{"formula": "C₇H₁₄O₂Cl₂", "sg": "P1, triclinic", "xc": "r²SCAN+rVV10 and r²SCAN", "largest longitudinal component of the piezoelectric stress tensor in any direction [C m⁻²]": 0.24, "absolute value of the hydrostatic piezoelectric modulus dh [pC/N]": 6.2, "highest thickness coupling coefficient k_t² [%]": 6.5, "highest e31,f under substrate clamping [C m⁻²]": 0.11, "highest figure of merit for piezoelectric energy harvesting [GPa]": 0.45}
{"formula": "Gd₂OSe₂", "sg": "Pnma, orthorhombic", "case": "at 300 K", "xc": "r2SCAN", "phonon frequency below which 50% of the heat is carried for a grain size of 100 nm [cm⁻¹]": 54, "phonon frequency below which 90% of the heat is carried for a grain size of 100 nm [cm⁻¹]": 156}
{"formula": "Sr₂Pb intermetallic", "sg": "Pnma, orthorhombic", "xc": "HSE06+SOC", "Seebeck coefficient α at 300 K without doping [μV/K]": -146, "Seebeck coefficient α at 600 K without doping [μV/K]": -111, "Seebeck coefficient α at 900 K without doping [μV/K]": -129}
{"formula": "FH₆NaO₆Te", "sg": "R3, rhombohedral", "xc": "r²SCAN+rVV10", "isochoric specific heat capacity (298 K) [J/g·K]": 0.728}